| compound | space group | case | method | result |
|---|---|---|---|---|
| SnPbTi4 | Amm2 | - | GGA-PBEsol | average volume per atom 18.0 Å3/atom |
| Ru2MnHf3 | P4/mmm | - | GGA-PBEsol | magnetic moment 0.05 μ_B/atom |
| Hg4CdSSe4 (010) | Imm2 | 8.6 Å slab | r²SCAN | computed minimum direct energy gap 0.949 eV |
| CsScS2 | R3m | (11-20) surface, 5.7 Å film | GGA-PBEsol | EA 2.40 eV |
| cubic CuKF3 | - | neutral vacant Cu site, simulation box of 40 atoms | rMS-RPBEl | mean density of states in a window of roughly ±0.4 eV centred on E_F 0.306 states/eV per atom |
| Sn3Ba2O8 (110) | C2/m | 5.7 Å slab | DFT-LDA | EA 3.13 eV |
| Sn5Zn2MgO8 | Pmm2 | - | DFT-LDA | conduction-band effective mass 0.62 mₑ |
| Al4Cu3Ag2Ti | Cm | neutral vacant Ag site (11-fold site), simulation box of 30 atoms | GGA-PBEsol | mean density of states in a window of roughly ±0.4 eV centred on E_F 0.535 states/eV per atom |